According to DFT (r2SCAN), CsCrP2S7 (C2) has a volumetric mass density of 2.72 g/cm³, a decomposition energy ΔEd (compound minus competing phases) of -24 meV atom⁻¹ and an E_coh per atom of 3.62 eV/atom.
At the DFT (r2SCAN) level, CoCO3 (R-3c) shows a volumetric mass density of 4.27 g/cm³, a decomposition energy ΔEd (compound minus competing phases) of -64 meV atom⁻¹ and an E_coh per atom of 5.56 eV/atom. Experimentally, it has a density of 4.1 g/cm³ (spherocobaltite).
At the r2SCAN+U+rVV10 level, Rb2NbVBr6 (P-3m1) shows a volumetric mass density of 4.41 g/cm³ and a decomposition energy ΔEd (compound minus competing phases) of 60 meV atom⁻¹.
According to DFT (r2SCAN), YRu4P12 (Im-3) has a volumetric mass density of 5.50 g/cm³, a decomposition energy ΔEd (compound minus competing phases) of 50 meV atom⁻¹, an E_coh per atom of 4.83 eV/atom and a total DOS at the Fermi energy of 0.24 per eV per atom.